DFT results

Crystal  Symmetry  System  Method  Average nearest-neighbor distance [angstrom]  Slab thickness between the outermost nuclei [angstrom]  min. internuclear distance [angstrom]
ZrTiNiSi3  Amm2  (010) surface, 5.6 Å film  PBEsol  2.508  3.954  2.356